DFT results

r²SCAN+rVV10 run on bilayer of α-In2Se3 (fourfold side down) on α-In2Se3 (fourfold side up) midway between AcBbA BcCaB and AcBbA CaAbC stacking, under a normal load of 4 GPa, stacking sequence read from the bottom, uppercase = anion (remark: not checked against measurements; a layer's own planes slip at some shifts, so it may keep its form only by symmetry) finished: energy (enthalpy) relative to AcBbA BcCaB stacking = 64.50 meV per unit cell, vertical distance between the nearest atomic planes of adjacent layers = 2.788 angstrom